| Crystal | Space group | Case | Functional | Remark | Isotropic ⁹¹Zr HFCC [MHz] |
|---|---|---|---|---|---|
| HfZrO4 | Pc | Al on Zr's site next to F on O's site, polar orthorhombic phase, Hf and Zr in alternate (001) planes, charge -1, spin 1/2, on the O site with 1 Hf and 2 Zr at a mean 2.11 Å, about C1 symmetry, nucleus: Zr with 7 O at 2.06 to 2.29 Å, 3.49 Å from the atom with the most spin | r2SCAN on HSE06 geometries | hardly checked against measurements for such a metal; much of the isotropic part may be the PAW potential's error; the isotropic part is numerically unsure by about 3 MHz; the orbital term is left out, and may be large; the isotropic part lacks core polarization; in a test radical the isotropic part was over 25% off the all-electron value | 12.9 |
| monoclinic ZrO2 | P21/c | Ge on Zr's site next to a vacancy of O, charge -1, spin 1/2, on the O site with 3 Zr at a mean 2.09 Å, about C1 symmetry, nucleus: Zr with 6 O at 2.03 to 2.19 Å, 3.5 Å from the atom with the most spin | HSE06 hybrid DFT | the isotropic part is numerically unsure by about 3 MHz; the isotropic part lacks core polarization | -25.2 |